Computed values

Compound & Space group & Functional & Remark & Result \\
\hline
Cd2Hg2ZnSe2S3 & Cm & HSE & - & ρ 6.083 g cm⁻³; mean nearest-neighbour (NN) spacing 2.503 Å; a 13.86 Å; b 4.164 Å; unit-cell parameter c 10.27 Å; angle between the a and c axes of the conventional cell 119.4 ° \\
ordered Na$_{0.5}$Li$_{1.5}$CuAs & Pm & GGA-PBEsol & - & ρ 3.923 g cm⁻³; mean nearest-neighbour (NN) spacing 2.536 Å; a 5.143 Å; b 4.977 Å; unit-cell parameter c 5.383 Å; angle between the a and c axes of the conventional cell 99.79 ° \\
Pd$_2$Pt$_5$Au$_3$Ag & Cm & r²SCAN & - & ρ 17.82 g cm⁻³; mean nearest-neighbour (NN) spacing 2.776 Å; a 14.54 Å; b 3.996 Å; unit-cell parameter c 6.222 Å; angle between the a and c axes of the conventional cell 103.4 ° \\
In$_5$SnSbAs$_2$Te & P1 & r²SCAN & - & ρ 5.512 g cm⁻³; mean nearest-neighbour (NN) spacing 2.717 Å; a 6.414 Å; b 7.832 Å; unit-cell parameter c 7.845 Å; avg. distance from Sb to its 4 NNs 2.835 Å \\
Fe5Mn2Ni5 & C2/m & GGA-PBEsol & doubtful & ρ 8.876 g cm⁻³; mean nearest-neighbour (NN) spacing 2.448 Å; a 10.42 Å; b 3.505 Å; unit-cell parameter c 7.808 Å; angle between the a and c axes of the conventional cell 116.4 ° \\
Co$_6$Pd$_2$FeNi & Amm2 & GGA-PBEsol & - & ρ 9.848 g cm⁻³; mean nearest-neighbour (NN) spacing 2.452 Å; a 4.058 Å; b 2.548 Å; unit-cell parameter c 22.21 Å; avg. distance from Ni to its 10 NNs 2.507 Å \\
Ca2CdPAs & Cmc21 & r²SCAN & - & ρ 4.001 g cm⁻³; mean nearest-neighbour (NN) spacing 2.741 Å; a 4.243 Å; b 16.10 Å; unit-cell parameter c 7.252 Å; avg. distance from Cd to its 4 NNs 2.684 Å \\
Mg$_4$SnSe$_2$STe$_2$ & Pm & r²SCAN & - & ρ 4.671 g cm⁻³; mean nearest-neighbour (NN) spacing 2.786 Å; a 6.981 Å; b 4.033 Å; unit-cell parameter c 16.86 Å; angle between the a and c axes of the conventional cell 97.98 ° \\
Fe$_5$CoAu$_2$N$_2$ & I4/mmm & GGA-PBEsol & - & ρ 11.36 g cm⁻³; mean nearest-neighbour (NN) spacing 2.060 Å; a 5.397 Å; unit-cell parameter c 7.632 Å; avg. distance from Co to its 2 NNs 1.879 Å; avg. distance from Fe to its 2 NNs 1.914 Å \\
MgCd3Sn2O8 & Pm & HSE & - & ρ 7.073 g cm⁻³; mean nearest-neighbour (NN) spacing 2.102 Å; a 5.462 Å; b 3.159 Å; unit-cell parameter c 9.891 Å; angle between the a and c axes of the conventional cell 90.13 ° \\
Y$_3$MnAl$_3$Si$_2$ & P-62m & GGA-PBEsol & - & ρ 4.530 g cm⁻³; mean nearest-neighbour (NN) spacing 2.705 Å; a 6.821 Å; unit-cell parameter c 4.174 Å; avg. distance from Si to its 9 NNs 2.843 Å \\
RbKCdSi & Amm2 & r²SCAN & - & ρ 3.142 g cm⁻³; mean nearest-neighbour (NN) spacing 3.097 Å; a 6.360 Å; b 10.75 Å; unit-cell parameter c 8.195 Å; avg. distance from Si to its 2 NNs 2.553 Å \\
Zr$_3$SnS$_8$ & Cm & r²SCAN+D3(BJ) & - & ρ 3.896 g cm⁻³; mean nearest-neighbour (NN) spacing 2.558 Å; a 24.43 Å; b 3.664 Å; unit-cell parameter c 6.382 Å; angle between the a and c axes of the conventional cell 104.5 ° \\
SnBiAs$_3$S$_7$ & Cm & GGA-PBEsol & - & ρ 4.932 g cm⁻³; mean nearest-neighbour (NN) spacing 2.492 Å; a 13.54 Å; b 3.723 Å; unit-cell parameter c 10.68 Å; angle between the a and c axes of the conventional cell 103.5 ° \\
NbPt$_2$SeS$_2$Te$_3$ & Cm & r²SCAN+rVV10 & - & ρ 7.592 g cm⁻³; mean nearest-neighbour (NN) spacing 2.517 Å; a 18.77 Å; b 3.696 Å; unit-cell parameter c 6.368 Å; angle between the a and c axes of the conventional cell 92.30 ° \\
PdFe6 & C2/m & GGA-PBEsol & - & ρ 8.889 g cm⁻³; mean nearest-neighbour (NN) spacing 2.447 Å; a 9.084 Å; b 2.854 Å; unit-cell parameter c 6.428 Å; angle between the a and c axes of the conventional cell 98.26 ° \\
La$_{10}$Co$_2$InSn & I4/mmm & r²SCAN & - & ρ 6.945 g cm⁻³; mean nearest-neighbour (NN) spacing 3.131 Å; a 7.073 Å; unit-cell parameter c 16.64 Å; avg. distance from Sn to its 12 NNs 3.556 Å; avg. distance from In to its 12 NNs 3.572 Å \\
LiMn3Pt4Sn4 & P-43m & r²SCAN & - & ρ 9.922 g cm⁻³; mean nearest-neighbour (NN) spacing 2.675 Å; a 6.204 Å; avg. distance from Li to its 4 NNs 2.723 Å; avg. distance from Mn to its 4 NNs 2.675 Å \\
Pt$_3$AgAuCu$_2$ & P1 & r²SCAN & - & ρ 16.26 g cm⁻³; mean nearest-neighbour (NN) spacing 2.648 Å; avg. distance from Ag to its 12 NNs 2.789 Å; avg. distance from Au to its 12 NNs 2.790 Å \\
Ba$_3$La$_2$Y$_2$O$_9$ & R3 & HSE & - & ρ 5.743 g cm⁻³; mean nearest-neighbour (NN) spacing 2.358 Å; a 6.193 Å; unit-cell parameter c 26.42 Å; avg. distance from Y to its 6 NNs 2.284 Å; avg. distance from La to its 6 NNs 2.437 Å \\
ordered Ta$_{0.25}$Nb$_{0.75}$Se$_2$ & Imm2 & r²SCAN+D3(BJ) & - & ρ 6.785 g cm⁻³; mean nearest-neighbour (NN) spacing 2.590 Å; a 3.452 Å; b 25.82 Å; unit-cell parameter c 5.994 Å; avg. distance from Ta to its 6 NNs 2.592 Å \\
BiI$_2$Br & P1 & r²SCAN+D3(BJ) & - & ρ 5.462 g cm⁻³; mean nearest-neighbour (NN) spacing 2.976 Å; a 7.415 Å; b 7.452 Å; unit-cell parameter c 8.061 Å; avg. distance from Br to its 2 NNs 2.905 Å \\
IrRh$_2$Co$_5$ & C222$_1$ & r²SCAN & - & ρ 11.58 g cm⁻³; mean nearest-neighbour (NN) spacing 2.555 Å; a 5.164 Å; b 14.89 Å; unit-cell parameter c 5.165 Å; avg. distance from Rh to its 12 NNs 2.615 Å \\
BaLa$_3$Sr$_4$Zn$_2$ & Amm2 & r²SCAN & - & ρ 4.080 g cm⁻³; mean nearest-neighbour (NN) spacing 3.510 Å; a 5.624 Å; b 5.623 Å; unit-cell parameter c 26.65 Å; avg. distance from Ba to its 13 NNs 3.890 Å \\
ordered Al$_{0.5}$Ga$_{1.5}$TiO$_5$ & Cm & r²SCAN & - & ρ 4.678 g cm⁻³; mean nearest-neighbour (NN) spacing 1.881 Å; a 9.705 Å; b 3.627 Å; unit-cell parameter c 9.922 Å; angle between the a and c axes of the conventional cell 90.70 ° \\
Sc$_8$BiSbSe$_6$ & Cmmm & GGA-PBEsol & - & ρ 5.706 g cm⁻³; mean nearest-neighbour (NN) spacing 2.712 Å; a 7.844 Å; b 11.04 Å; unit-cell parameter c 7.827 Å; avg. distance from Sb to its 6 NNs 2.773 Å \\
ordered CuSbSe$_{0.25}$S$_{0.75}$Te & Pm & rev-vdW-DF2 & - & ρ 5.950 g cm⁻³; mean nearest-neighbour (NN) spacing 2.648 Å; a 7.155 Å; b 4.143 Å; unit-cell parameter c 13.65 Å; angle between the a and c axes of the conventional cell 100.1 ° \\
Nb$_3$V$_2$Tl & Cmmm & r²SCAN & - & ρ 9.388 g cm⁻³; mean nearest-neighbour (NN) spacing 2.676 Å; a 4.727 Å; b 13.17 Å; unit-cell parameter c 3.324 Å; avg. distance from V to its 2 NNs 2.610 Å \\
ordered CaSi$_{0.5}$Ge$_{0.5}$O$_3$ & Fm-3m & HSE & - & ρ 4.736 g cm⁻³; mean nearest-neighbour (NN) spacing 1.949 Å; a 7.295 Å; avg. distance from Si to its 6 NNs 1.780 Å; avg. distance from Ge to its 6 NNs 1.868 Å \\
TiNb$_2$Mo$_6$ & P-31m & r²SCAN & - & ρ 9.250 g cm⁻³; mean nearest-neighbour (NN) spacing 2.727 Å; a 7.744 Å; unit-cell parameter c 2.798 Å; avg. distance from Nb to its 8 NNs 2.770 Å \\
Fe$_4$Ni$_3$Pt$_3$Cu$_2$ & I4/mmm & GGA-PBEsol & - & ρ 12.71 g cm⁻³; mean nearest-neighbour (NN) spacing 2.560 Å; a 3.648 Å; unit-cell parameter c 21.83 Å; avg. distance from Ni to its 12 NNs 2.578 Å; avg. distance from Pt to its 12 NNs 2.577 Å \\
WRu3SiGe & I4/mmm & r²SCAN & - & ρ 12.02 g cm⁻³; mean nearest-neighbour (NN) spacing 2.554 Å; a 4.104 Å; unit-cell parameter c 19.29 Å; avg. distance from Si to its 8 NNs 2.533 Å; avg. distance from Ge to its 8 NNs 2.533 Å \\